Calculated properties

With r²SCAN on HSE06 geometries, we obtain for Ca on Al's site next to Zr on Al's site in wurtzite AlN (P63mc) (charge -1, spin 1/2, about Cs symmetry, nucleus: N with 4 Al at 1.92 to 1.95 Å and 1 Zr at 2.73 Å, 2.73 Å from the atom with the most spin) (remark: rough, as it's sensitive to the k-mesh; in a test radical the isotropic part was over 25% off the all-electron value) an isotropic ¹⁴N hyperfine coupling a of 6.93 MHz and an axial ¹⁴N hyperfine coupling b (A∥ = a + 2b) of 0.77 MHz.

With DD-PBE0 on HSE06 geometries, we obtain for calcium at the gallium position paired with lithium at the gallium position in wurtzite gallium mononitride (charge -2, spin 1/2, about Cs symmetry, nucleus: N with 3 Ga at 1.88 to 1.89 Å and 1 Li at 2.00 Å, 3.11 Å from the atom with the most spin, mean of 2 alike) an isotropic ¹⁴N hyperfine coupling a of 2.56 MHz, an axial ¹⁴N hyperfine coupling b (A∥ = a + 2b) of 1.38 MHz, a quadrupole coupling eQVzz/h of ¹⁴N of -2.12 MHz and a net spin on the atom (in its Voronoi cell) of 0.024 electrons.

Calculations on nickel at the boron position in c-boron nitride (charge -1, spin 1, about Cs symmetry, nucleus: N with 3 B at 1.49 to 1.51 Å and 1 Ni at 1.81 Å, 1.81 Å from the atom with the most spin) with PBEsol on HSE06 geometries yield an isotropic ¹⁴N hyperfine coupling a of 3.26 MHz, an axial ¹⁴N hyperfine coupling b (A∥ = a + 2b) of 3.72 MHz, a quadrupole coupling eQVzz/h of ¹⁴N of -1.27 MHz and a net spin on the atom (in its Voronoi cell) of 0.131 electrons.